DFT results

1. In2Ag2Sb in P-3m1, No. 164: BEEF-vdW (remark: doubtful: it relaxed to a cell whose proportions differ from the given one's by over 8%) mean atomic volume 26.4 Å^3/atom
2. elemental fluorine (F) in R-3m, No. 166, at a pressure of 4 GPa: r2SCAN+D3(BJ) (remark: doubtful: two programs disagree under rVV10) mean atomic volume 11.3 Å^3/atom
3. LaBa in P-3m1, No. 164: LDA density of states within about 0.2 eV of the Fermi energy 1.751 states/eV per atom
4. Zn3Hf in P63/mmc, No. 194: PBEsol formation energy from the elements -0.22 eV/atom
5. Zr3S4Te2 in P-3m1, No. 164, -1% (0001) biaxial strain: rVV10 (remark: without LO-TO splitting) highest-frequency Γ mode without LO–TO splitting 313 cm^-1
6. Al3NP2 in P-4m2: mTASK (remark: doubtful) hole effective mass (harmonic mean over directions) 0.462 m_0
7. rhombohedral graphite (C) in R-3m, at 3 GPa: GFN1-xTB (tight binding) (remark: doubtful: the k-mesh, or the interpolation on it, may be too coarse; without LO-TO splitting) highest-frequency Γ mode without LO–TO splitting 1506 cm^-1; vs experiment: C (diamond, Fd-3m) at ambient pressure: highest zone-centre phonon 1332 cm⁻¹ (single crystal, Raman)
8. YSbOS2 in P4/nmm, No. 129, keeping the BiSbOS2 lattice: r2SCAN+D3(BJ) lowest zone-center optical phonon frequency (negative if imaginary) -175.6 cm^-1
9. VFeF6 in Fm-3m, No. 225: PBEsol+SOC (remark: not the ground state) maximum local spin moment 3.928 μB, largest orbital moment magnitude on any atom 0.136 μB
10. MgY2SnN4 in I-42m: PET-OMat-S (machine-learned potential) (remark: without LO-TO splitting) highest-frequency Γ mode without LO–TO splitting 582 cm^-1
11. HfCu2Al in Fm-3m, on the lattice of TiCu2Al: r2SCAN density of states within about 0.2 eV of the Fermi energy 0.261 states/eV per atom, average Fermi velocity 8.473 10⁵ m/s, direction-averaged Drude plasma frequency 6.059 eV, direction-averaged ρλ 11.22 10⁻¹⁶ Ω m²
12. ZrWIr6 in P4/mmm: r2SCAN formation energy from the elements -0.60 eV/atom